the reaction CoCp(CO)2* → CoCp(CO)* + CO* on Si-terminated CoSi2(111) precovered with 8.1 H per nm², 1.49 nm² cell by rev-vdW-DF2 (remark: the layer has a lower arrangement that the search missed) -> length of the breaking Co-C bond in the transition state 2.08 Å, abs(ν_imag) at the TS, rigid slab 101 cm^-1, net adsorbate charge at the transition state from Bader analysis -1.19 e, zero-point vibrational energy correction to the forward reaction barrier -0.04 eV